At the PBE+D3(BJ) level, hexagonal VReSe4 (space group P-6m2, no. 187) shows a net spin moment of 0.14 μB per atom.

At the PBE level, a sheet of Ta2NiS5 shows a work function φ of 5.45 eV.

According to PBEsol, monoclinic TiSi3O8 (space group C2/m, no. 12) (on the lattice of GeSi3O8) (remark: without LO-TO splitting) has a top zone-centre optical mode of 917 1/cm.

At the PBEsol level, rhombohedral AgLuS2 (space group R-3m, no. 166) (remark: without LO-TO splitting) shows a top zone-centre optical mode of 281 1/cm.

At the EAM (force field) level, orthorhombic Fe7Pt8Pd (space group Cmmm, no. 65) (remark: without LO-TO splitting) shows a top zone-centre optical mode of 240 1/cm.

According to PBEsol+U, Ba2TiRuO6 (space group Amm2) (remark: doubtful) has a net spin moment of 0.03 μB per atom.

According to PBE, hexagonal AlNO4 (space group P63mc, no. 186) has a formation energy from the elements of -0.74 eV/atom.

At the r2SCAN level, trigonal TaNb2TiCo8 (space group P3m1, no. 156) (remark: doubtful) shows a net spin moment of 0.94 μB per atom.

According to PBEsol, tetragonal KLiH2S2 (space group P-4m2, no. 115) (remark: without LO-TO splitting) has a top zone-centre optical mode of 2525 1/cm.

According to PBEsol, monoclinic cesium hydrogen sulfate (-2.4% uniaxial strain along [100], other dimensions held) has an average nearest-neighbour interatomic distance of 1.565 Å, a shortest H–neighbor distance in the first coordination shell of 1.077 Å and a distance from H to its farthest first-shell neighbor of 1.077 Å.

At the rev-vdW-DF2 level, monoclinic WMoO6 (space group P21/m, no. 11) (-1% biaxial strain in the (001) plane) shows an a of 3.802 Å, a lattice constant b of 3.701 Å, a lattice parameter c of 14.44 Å, a calculated density of 6.144 g/cm^3, an average nearest-neighbour interatomic distance of 1.786 Å and a shortest W–neighbor distance in the first coordination shell of 1.707 Å.

At the rev-vdW-DF2 level, trigonal Ge2As2Te5 (space group P-3m1, no. 164) (-2% biaxial strain in the (0001) plane) shows an a of 4.070 Å, a lattice parameter c of 17.03 Å, a calculated density of 6.341 g/cm^3, an average nearest-neighbour interatomic distance of 2.892 Å, a shortest As–neighbor distance in the first coordination shell of 2.837 Å and a distance from As to its farthest first-shell neighbor of 3.014 Å. Measurements on unstrained Ge2As2Te5 (trigonal, P-3m1) find a = 4.084, c = 17.01 Å and a density of 6.3 g/cm³ (X-ray density).

According to PET-OMat-S (machine-learned potential), orthorhombic WPt2Si3 (space group Pmc21, no. 26) has a formation energy from the elements of -0.50 eV/atom.

According to PET-MAD-S 1.6 (machine-learned potential), rhombohedral ScAlO3 (scandium aluminate) (space group R3c, no. 161) (+1.6% biaxial strain in the (0001) plane, other dimensions held) has a total energy per atom referenced to zero strain of 8.393 meV atom⁻¹ and a mean in-plane normal stress in the tension-positive convention of 8.367 GPa.

According to PBE, ZnFe2Se4 (space group Fd-3m) (spins ferromagnetic) has a net spin moment of 0.29 μB per atom.

According to PBE, tetragonal Ni12CdAl3 (space group P4/mmm, no. 123) has an average DOS within approximately ±0.4 eV of the Fermi level of 0.974 states/eV per atom, a degree of spin polarisation around EF of -34.57 % and a maximum spin magnetic moment on a single atom of 0.327 μB.